crystal & method & gravimetric heat capacity (T = 300 K) [J/g·K] \\
\hline
GaInO3 II & r2SCAN meta-GGA & 0.416 \\